DFT results

| compound | space group | functional | E_f [eV atom⁻¹] |
|---|---|---|---|
| tetragonal Rb2BrF | P4/nmm | r2SCAN+rVV10 | -2.42 |
| tetragonal InZnTi2 | P4/mmm | r²SCAN | -0.26 |